Al$_{2}$Bi$_{2}$O$_{7}$Sr [R32], at 300 K by r²SCAN -> lattice thermal conductivity 1.9 W/(m K), isotopically pure lattice thermal conductivity 1.9 W/(m K), lattice thermal conductivity in 100 nm grains 1.6 W/(m K), lattice thermal diffusivity 1.0 mm²/s, heat capacity weighted anharmonic linewidth percent of frequency 2.4